{"compound": "AbbA BcA ZrSSe/GaSe bilayer, ZrSSe on top with its Se plane facing GaSe, then Zr, then S", "system": "bottom-up stacking notation, uppercase anions, strained into a commensurate 1×1 cell", "method": "r²SCAN+rVV10", "remark": "not checked against measurements", "calculated bandgap [eV]": 0.8}
{"compound": "polar o-phase of Hf0.5Zr0.5O2 (Pca2₁)", "system": "(011) film, equibiaxial strain -2%, one SQS realization, cell contents Hf16Zr16O64", "method": "HSE06 on r²SCAN+rVV10 geometries", "remark": "not checked against measurements", "calculated bandgap [eV]": 5.7}
{"compound": "(Mg, Si) co-doped layered hexagonal GaN with 16.7% Mg and 16.7% Si on the cation sites, layers held flat", "system": "0% biaxial strain relative to the wurtzite phase's (0001) plane, one Ga32Mg8Si8N48 SQS cell", "method": "HSE06 on r²SCAN+rVV10 geometries", "remark": "this method missed its lab check", "calculated bandgap (counting any defect levels) [eV]": 3.0}
{"compound": "sphalerite-structure AlN:(B,Gd) with 16.7 at.% B and 16.7 at.% Gd relative to all cations", "system": "no applied stress, one SQS realization with cell contents Al32B8Gd8N48", "method": "HSE06 on r²SCAN+rVV10 geometries", "remark": "this method missed its lab check; 4f levels left out", "calculated bandgap (counting any defect levels) [eV]": 2.9}
{"compound": "wurtzite ZnO containing 8.33 at.% cadmium relative to total cations", "system": "(0001) film, equibiaxial strain -3%, one SQS realization, cell contents Zn44Cd4O48", "method": "HSE06 on r²SCAN+rVV10 geometries", "remark": "this method missed its lab check", "calculated bandgap (counting any defect levels) [eV]": 2.3}
{"compound": "perovskite (SrHfO3)_8 containing 1 substitutional Zn at Sr positions", "system": "stress-free cell, symmetry Pm", "method": "DFT-LDA", "remark": "not checked against measurements", "calculated bandgap [eV]": 4.2}
{"compound": "BaTiO3/BaZrO3 superlattice (perovskite structure, (111) orientation)", "system": "P1 phase, 3/1 stacking of cation planes, no applied stress", "method": "GGA-PBEsol", "remark": "not checked against measurements; functionals give different space groups", "calculated bandgap [eV]": 2.2}
{"compound": "Nd/Al co-doped CaTiO3 perovskite (1 Nd replacing Ca and 1 Al replacing Ti per 8 f.u.)", "system": "P1, one SQS, σij = 0", "method": "HSE06 on r²SCAN+rVV10 geometries", "remark": "not checked against measurements; 4f levels left out", "calculated bandgap [eV]": 3.9}
{"compound": "Ba/Zr co-doped SrTiO3 perovskite (4 Ba replacing Sr and 4 Zr replacing Ti per 8 f.u.)", "system": "P1, one SQS, σij = 0", "method": "GGA-PBEsol", "remark": "not checked against measurements", "calculated bandgap [eV]": 2.6}
{"compound": "layered hexagonal AlN alloyed with Y (8.33% of the cation sublattice), flat layers imposed", "system": "-2% biaxial strain relative to the wurtzite phase's (0001) plane, one Al44Y4N48 SQS cell", "method": "HSE06 on r²SCAN+rVV10 geometries", "remark": "this method missed its lab check", "calculated bandgap (counting any defect levels) [eV]": 4.0}
{"compound": "polar orthorhombic (Pca21) ZrO2 with Y on 6.25% of the cation sites and Nb on 6.25% of the cation sites", "system": "(001) thin film, in-plane biaxial strain +2%, one Zr28Y2Nb2O64 quasirandom supercell, homogeneous ferroelectric switching with the path passing through the tetragonal polymorph", "method": "HSE06 on r²SCAN+rVV10 geometries", "remark": "the band's highest image may be no saddle; the tetragonal structure is no minimum here, so the path may pass by others", "calculated bandgap (at the transition state) [eV]": 4.9}
{"compound": "polar Pca2₁ HfO2 with anion-site N at 3.12% and charge-compensating O vacancies at 1.56% of the O sites", "system": "biaxially strained (0%) (001) film, Hf32O61N2 cell, single-domain reversal with O anions crossing the cation planes, through the Pbcm structure", "method": "HSE06 on r²SCAN+rVV10 geometries", "calculated bandgap (at the transition state) [eV]": 4.1}
{"compound": "(Li, Ta) co-doped layered hexagonal GaN with 8.33% Li and 8.33% Ta on the cation sites, layers held flat", "system": "no applied stress, one SQS realization with cell contents Ga40Li4Ta4N48", "method": "HSE06 on r²SCAN+rVV10 geometries", "remark": "this method missed its lab check", "calculated bandgap (counting any defect levels) [eV]": 2.3}
{"compound": "tetragonal (P42/nmc) HfO2 with Sr on 3.12% of the cation sites and W on 3.12% of the cation sites", "system": "stress-free, one quasi-random Hf30SrWO64 cell", "method": "r²SCAN+rVV10", "remark": "not checked against measurements; the tetragonal cell is distorted, and is tetragonal only on average", "calculated bandgap (counting any defect levels) [eV]": 3.3}
{"compound": "(Ca, Zr) co-doped layered hexagonal GaN with 8.33% Ca and 8.33% Zr on the cation sites, layers held flat", "system": "0% biaxial strain relative to the wurtzite phase's (0001) plane, one Ga40Ca4Zr4N48 SQS cell", "method": "DFT-LDA", "remark": "the same calculation in HSE06 missed its lab check", "calculated bandgap (counting any defect levels) [eV]": 1.7}
{"compound": "(Na, Al)-codoped ZnO in the rocksalt structure (8.33% and 8.33% of cation sites, respectively)", "system": "no applied stress, one SQS realization with cell contents Zn40Na4Al4O48", "method": "HSE06 on r²SCAN+rVV10 geometries", "remark": "this method missed its lab check", "calculated bandgap (counting any defect levels) [eV]": 3.0}
{"compound": "rock salt Zn0.67Mg0.33O with S on 8.33% of the anion sites", "system": "stress-free, one quasi-random Zn32Mg16O44S4 cell", "method": "r²SCAN+rVV10", "remark": "the same calculation in HSE06 missed its lab check", "calculated bandgap (counting any defect levels) [eV]": 2.1}
{"compound": "a bilayer of GaSe-type Ga2SSe (Se-Ga-Ga-S from the bottom) on GaS in AbbA BccB stacking", "system": "sites lettered from the bottom, anions in capitals, strained to a common lattice", "method": "HSE06 on r²SCAN+rVV10 geometries", "remark": "not checked against measurements", "calculated bandgap [eV]": 2.7}
{"compound": "α-PbO2-type TiO2 with 1 Sr for Ti and 1 O vacancy in 12 formula units", "system": "lowest arrangement found, stress-free, space group P1", "method": "HSE06 on r²SCAN+rVV10 geometries", "remark": "not checked against measurements; the α-PbO2-type cell is partly reconstructed; the α-PbO2-type cell's phonons weren't tested", "calculated bandgap [eV]": 4.2}
{"compound": "wurtzite AlN containing 8.33 at.% iron relative to total cations", "system": "zero stress, single Al44Fe4N48 SQS, lowest-energy unconstrained switching path found, 48 f.u. reversed", "method": "HSE06 on r²SCAN+rVV10 geometries", "calculated bandgap (at the transition state) [eV]": 3.1}
{"compound": "Zn0.67Mg0.33O in the wurtzite structure with 4.17% of its O atoms removed without charge compensation", "system": "zero stress, single Zn32Mg16O46 SQS, homogeneous polarization switching via the nonpolar h-BN-like phase", "method": "HSE06 on r²SCAN+rVV10 geometries", "calculated bandgap (at the transition state) [eV]": 2.5}
{"compound": "tetragonal Hf0.5Zr0.5O2 (P42/nmc) doped with nitrogen on 3.12% of the anion sites, charge-balanced by oxygen vacancies on 1.56% of the O sites", "system": "Hf16Zr16O61N2 SQS supercell, one configuration, matched to the polar phase's (111) plane at 0% biaxial strain, own lowest-energy orientation", "method": "GGA-PBEsol", "remark": "not checked against measurements", "calculated bandgap (counting any defect levels) [eV]": 3.7}
{"compound": "bilayer of MoSiGeN4 (N-Si-N-Mo-N-Ge-N from the bottom) in AbBcBbA CaAbAaC stacking", "system": "site letters run upward through the stack, cations lowercase and anions uppercase", "method": "HSE06 on r²SCAN+rVV10 geometries", "remark": "not checked against measurements", "calculated bandgap [eV]": 1.2}
{"compound": "polar orthorhombic (Pca21) Hf0.5Zr0.5O2 with Ti on 12.5% of the cation sites", "system": "clamped to the polar phase's (111) plane at 0% biaxial strain, in its own lowest orientation, one quasi-random Hf14Zr14Ti4O64 cell", "method": "r²SCAN", "remark": "not checked against measurements", "calculated bandgap (counting any defect levels) [eV]": 3.4}
{"compound": "HfO2:La,Ta (6.25 and 6.25 cat%, respectively) in the monoclinic P21/c phase", "system": "Hf28La2Ta2O64 SQS supercell, one configuration, matched to the polar phase's (001) plane at -2% biaxial strain, own lowest-energy orientation", "method": "GGA-PBEsol", "remark": "not checked against measurements", "calculated bandgap (counting any defect levels) [eV]": 3.6}
{"compound": "polar orthorhombic (Pca21) Hf0.5Zr0.5O2 with Ca on 3.12% of the cation sites and W on 3.12% of the cation sites", "system": "no applied stress, one SQS realization with cell contents Hf15Zr15CaWO64", "method": "r²SCAN", "remark": "not checked against measurements", "calculated bandgap (counting any defect levels) [eV]": 2.9}
{"compound": "polar orthorhombic (Pca21) ZrO2 with Er on 6.25% of the cation sites and compensating vacancies on 1.56% of the O sites", "system": "(001) film at -2% biaxial strain, one quasi-random Zr30Er2O63 cell, uniform polarization reversal with oxygen crossing the cation planes, through Pbcm", "method": "HSE06 on r²SCAN+rVV10 geometries", "remark": "4f levels left out", "calculated bandgap (at the transition state) [eV]": 4.4}
{"compound": "ZrO2 + 6.25 at.% La (cation basis), orthorhombic Pbca, antipolar, with 1.56% of O sites empty to balance the dopant charge", "system": "Zr30La2O63 SQS supercell, one configuration, matched to the polar phase's (001) plane at -3% biaxial strain, own lowest-energy orientation", "method": "HSE06 on r²SCAN+rVV10 geometries", "remark": "not checked against measurements", "calculated bandgap (counting any defect levels) [eV]": 5.0}
{"compound": "two CdI2-type ZnCl2 monolayers stacked antiparallel in AbC AcB stacking", "system": "site letters run upward through the stack, cations lowercase and anions uppercase", "method": "optB86b-vdW", "remark": "not checked against measurements", "calculated bandgap [eV]": 4.3}
{"compound": "Al-doped anatase TiO2 with 2 Al substituting for Ti and 1 oxygen vacancy per 32 formula units", "system": "space group C2/m, lowest-energy configuration sampled, fully relaxed at zero pressure", "method": "DD-PBE0 on r²SCAN+rVV10 geometries", "remark": "not checked against measurements", "calculated bandgap [eV]": 3.7}
{"compound": "antipolar orthorhombic Pbca ZrO2 with 1.56% uncompensated O vacancies on the O sites", "system": "in-plane lattice fixed to that of the (001)-oriented polar phase under +2% biaxial strain, own lowest-energy orientation, Zr32O63 supercell", "method": "HSE06 on r²SCAN+rVV10 geometries", "remark": "not checked against measurements", "calculated bandgap (counting any defect levels) [eV]": 2.2}
{"compound": "polar orthorhombic (Pca21) Hf0.5Zr0.5O2 with uncompensated vacancies on 1.56% of the O sites", "system": "(111) film at 0% biaxial strain, one quasi-random Hf16Zr16O63 cell, uniform polarization reversal with the polar and spacer layers swapping roles", "method": "HSE06 on r²SCAN+rVV10 geometries", "calculated bandgap (at the transition state) [eV]": 2.3}